Crystal, Symmetry, System, Functional, Remark, Result
β-Cu₂P₂O₇, "C2/m, #12", "+1% biaxial strain in the (100) plane, other dimensions held", PBEsol, not the ground state, electronic DOS in a window of about ±0.4 eV centered on the Fermi energy 0.191 states/eV per atom; spin polarization around the Fermi energy -20.27 %; maximum local spin moment 0.594 μB; E_strained − E_unstrained 1.503 meV/atom; avg. in-plane stress (+ = tension) 2.682 GPa
TaNb₃V₂N₆, "P3m1, #156", -, LDA (VWN), -, electronic DOS in a window of about ±0.4 eV centered on the Fermi energy 0.184 states/eV per atom